First-principles data

- Be15AlSi16As32 (I-4): DFT (r2SCAN) net magnetization 0.00 μB per atom
- Ba3Cu2O6 (I4/mmm): DFT (r2SCAN) net magnetization 0.00 μB per atom